Crystal & Space group & Case & Method & Remark & Result \\
\hline
quartz (silicon(IV) oxide) & P3221 & P–C defect pair (P_Si–C_Si), charge +1, C1 symmetry, local vibrational mode: the highest of 4 & DFT-r2SCAN & its lab check passed, but had no case like this & harmonic vibrational wavenumber 1534 1/cm; harmonic frequency with ¹³C substituted for ¹²C at the defect C atom 1494 1/cm; harmonic LVM frequency with one ¹⁶O located 1.27 Å from the defect C replaced by ¹⁸O 1520 1/cm \\
the reaction Ru(MeCp)2(g) + 31/2 O2(g) → Ru(s) + 12 CO2(g) + 7 H2O(g) & - & - & ωB97M(2) with measured sublimation enthalpies & the same calculation in ωB97M-V missed its lab check & ΔH_rxn(298 K) -66.44 eV \\
gas-phase dissociation SiCl2(NHMe2) → SiCl2 + HNMe2 & - & - & CCSD(T)//ωB97X-D3(BJ) & not checked against measurements & BDE(0 K) 1.22 eV \\
CH3OH adsorbed on Rh(111) already carrying 9.9 CO adsorbates per square nanometre & - & A = 1.01 nm² & r2SCAN+rVV10//rev-vdW-DF2 & the same calculation in rev-vdW-DF2 missed its lab check on clean surfaces; the slab's lower magnetic state isn't used & adsorbate binding energy (negative = attractive) -0.99 eV; shift in adsorption energy vs. the clean surface (positive if weaker) -0.16 eV \\